According to r2SCAN meta-GGA, monoclinic Ti2Nb3Sn2 [C2/m] has a density of states at the Fermi level with spin-orbit coupling of 0.77 per eV per atom. At the r2SCAN meta-GGA level, SrCa2Al2Ge2 [Immm] shows a 3p orbital population per Al atom (occupied states) of 2.6, a centre of gravity of the occupied Al 3p states with respect to the Fermi energy of -2.61 eV, a 4s orbital population per Ge atom (occupied states) of 1.5, a centre of gravity of the occupied Ge 4s states with respect to the Fermi energy of -8.49 eV, a 4p orbital population per Ge atom (occupied states) of 3.8 and a centre of gravity of the occupied Ge 4p states with respect to the Fermi energy of -2.15 eV. According to r2SCAN+rVV10, orthorhombic AgScSnSe3 [Pnma] has a mean Bader charge on silver atoms of 0.25 e, a mean Bader charge on scandium atoms of 1.78 e, a mean Bader charge on tin atoms of 0.87 e and a mean Bader charge on selenium atoms of -0.97 e. At the r2SCAN+U level, Ba3BiFe2O8 [P-3m1] shows a 5p orbital population per Ba atom (occupied states) of 5.9, an occupied Ba 5p band centre relative to the VBM of -11.34 eV, a 6s orbital population per Bi atom (occupied states) of 1.4, an occupied Bi 6s band centre relative to the VBM of -8.14 eV, a 6p orbital population per Bi atom (occupied states) of 1.2 and an occupied Bi 6p band centre relative to the VBM of -4.53 eV. According to r2SCAN+rVV10, orthorhombic Ba3GaSb3 [Pnma] has a mean atomic volume of 38 Å³ per atom. At the r2SCAN meta-GGA level, La4ZnAl3 [R-3m] shows an EFG Vzz (Zn) of 0.53 ×10²¹ V/m², an EFG asymmetry parameter η at the Zn site of 0.00, a magnitude of the Zn quadrupole coupling constant of 1.56 MHz and a highest zero-field quadrupole resonance frequency of the Zn nuclei of 0.467 MHz. According to r2SCAN meta-GGA, rhombohedral Na4In3AlS8 [R-3m] has an EFG Vzz (In) of 1.75 ×10²¹ V/m², an EFG asymmetry parameter η at the In site of 0.00, a magnitude of the In quadrupole coupling constant of 32.7 MHz, a highest zero-field quadrupole resonance frequency of the In nuclei of 5.45 MHz, an EFG Vzz (Al) of 0.182 ×10²¹ V/m² and an EFG asymmetry parameter η at the Al site of 0.00. At the r2SCAN meta-GGA level, Ba2Pt2In [Immm] shows a width of the hyperbolic region of 0.00 eV and a ⟨ε2^inter⟩ (800–2500 nm) of 25. At the r2SCAN meta-GGA level, orthorhombic Mg8Ag2Ga [Immm] shows a 400–700 nm absorption cross section per volume of a sphere in water in the small-particle limit of 8.4 μm²/μm³ and a 700–1350 nm absorption cross section per volume of a sphere in water in the small-particle limit of 3.6 μm²/μm³. At the r2SCAN meta-GGA level, Ta3Cr2Ru [P4/mmm] shows a DOS at the Fermi level of 0.44 per eV per atom. According to r2SCAN+U, Mg7FeSi4O16 [P-1] has an average iron spin moment with its induced spin polarisation included of 4 Bohr magnetons. According to r2SCAN meta-GGA, NaP2TeO8 [C2/m] has a mean atomic volume of 13 Å³ per atom. According to r2SCAN+rVV10, monoclinic RuO4 [C2/c] has an EFG Vzz (Ru) of -0.25 ×10²¹ V/m², an EFG asymmetry parameter η at the Ru site of 0.67, a magnitude of the Ru quadrupole coupling constant of 2.81 MHz and a highest zero-field quadrupole resonance frequency of the Ru nuclei of 0.786 MHz. According to r2SCAN meta-GGA, Ba8InAl2 [Immm] has a volume scaling exponent of the magnetic moment of 4.59 and a B of 14.5 GPa. At the r2SCAN+U level, orthorhombic CaMg2VF8 [Cmmm] shows an elastic constant C11 of 199 GPa, an elastic constant C12 of 14.3 GPa, an elastic constant C13 of 90.8 GPa, an elastic constant C22 of 207 GPa, an elastic constant C23 of 41.9 GPa and an elastic constant C33 of 164 GPa. According to r2SCAN meta-GGA, monoclinic YMn2BC [Cm] has a DOS at the Fermi level of 0.28 per eV per atom. At the HSE06 hybrid DFT level, orthorhombic CdSnAsP [I2_12_12_1] shows a computed Eg of 0.8 eV. According to r2SCAN meta-GGA, trigonal Sc2CoAgSn2 [P3m1] has a G of 43.9 GPa, an E of 112 GPa, a Poisson's ratio (μ) of 0.27, a mass density of 6.82 g cm⁻³, a B of 79.4 GPa and a universal anisotropic index of 0.50. According to r2SCAN meta-GGA, Y2MgCu4Ga3 [P-4m2] has an Y 4d PDOS at EF (states/eV/Y atom) of 1.05, a Cu 3d PDOS at EF (states/eV/Cu atom) of 0.13, a Ga 4s PDOS at EF (states/eV/Ga atom) of 0.035 and a Ga 4p PDOS at EF (states/eV/Ga atom) of 0.67. According to r2SCAN+U, CaMn3Ga4O12 [Im-3] has a Ca 3d PDOS at EF (states/eV/Ca atom) of 0.048, a Mn 3d PDOS at EF (states/eV/Mn atom) of 0.40, a Ga 4s PDOS at EF (states/eV/Ga atom) of 0.002, a Ga 4p PDOS at EF (states/eV/Ga atom) of 0.007 and an O 2p PDOS at EF (states/eV/O atom) of 0.38. At the r2SCAN meta-GGA level, monoclinic Y4Zn2In5 [P2/m] shows a 400–700 nm absorption cross section per volume of a sphere in water in the small-particle limit of 16 μm²/μm³ and a 700–1350 nm absorption cross section per volume of a sphere in water in the small-particle limit of 6.6 μm²/μm³. At the r2SCAN meta-GGA level, monoclinic Ba2Ag(BO3)2 [C2/m] shows a magnetic moment per atom of 0.0 Bohr magnetons per atom. According to r2SCAN meta-GGA, monoclinic La5Zn2Ga5 [C2/m] has a heat of formation of -0.6 eV atom⁻¹. According to r2SCAN meta-GGA, rhombohedral Ca2GaAl3 [R-3m] has an imaginary part of the interband dielectric function at 0.5 eV of 67, an imaginary part of the interband dielectric function at 0.75 eV of 46, an imaginary part of the interband dielectric function at 1 eV of 28, an imaginary part of the interband dielectric function at 1.25 eV of 21, an imaginary part of the interband dielectric function at 1.5 eV of 18 and an imaginary part of the interband dielectric function at 2 eV of 13. At the r2SCAN+U level, monoclinic Mn3OF5 [Cm] shows a magnetic moment per atom of 1.0 Bohr magnetons per atom. At the r2SCAN meta-GGA level, trigonal ZnBeSe2 [P3m1] shows an average volume of zinc atoms by Bader partitioning of 13.9 Å3, an average volume of beryllium atoms by Bader partitioning of 2.6 Å3 and an average volume of selenium atoms by Bader partitioning of 31.7 Å3. According to r2SCAN meta-GGA, monoclinic Rb3Ca2BiO6 [C2/m] has an electron effective mass mn* (density of states) of 0.57 m0, an effective DOS Nc (T = 300 K) of 1.1e+19 cm^-3, an energy distance from the lowest conduction band to the next of 3.18 eV, a hole mass of 3.5 m0, a DOS effective mass m*_DOS (holes) of 5.7 m0 and an effective density of states in the valence band at 300 K of 3.4e+20 cm^-3. At the r2SCAN meta-GGA level, rhombohedral Na3LiU3S8 [R-3m] shows an E_hull of 44 meV per atom, an energy of cohesion of 4.68 eV atom⁻¹, a mass density of 4.82 g cm⁻³ and a heat of formation with spin-orbit effects included of -1.692 eV atom⁻¹. According to r2SCAN shifted to the HSE06 gap, La2O2Te [I4/mmm] has an ordinary refractive index at 589 nm of 2.67 and a c-axis refractive index at 589 nm of 2.47. At the r2SCAN meta-GGA level, PbFCl-type NdSF shows an EFG Vzz (S) of -2.62 ×10²¹ V/m², an EFG asymmetry parameter η at the S site of 0.00, a magnitude of the S quadrupole coupling constant of 4.39 MHz, a highest zero-field quadrupole resonance frequency of the S nuclei of 2.20 MHz, an EFG Vzz (F) of 1.14 ×10²¹ V/m² and an EFG asymmetry parameter η at the F site of 0.00. At the r2SCAN+rVV10 level, C30H18N4 [P-1] shows a 2p orbital population per C atom (occupied states) of 2.7, an occupied C 2p band centre relative to the VBM of -5.15 eV, a 1s orbital population per H atom (occupied states) of 0.7, an occupied H 1s band centre relative to the VBM of -5.65 eV, a 2p orbital population per N atom (occupied states) of 3.5 and an occupied N 2p band centre relative to the VBM of -3.84 eV. At the r2SCAN meta-GGA level, Y6ScMg5 [Immm] shows a resistivity–mean free path product along the worst axis of 24.9 ×10⁻¹⁶ Ω m² and a transport spin polarization Pt of 8 %.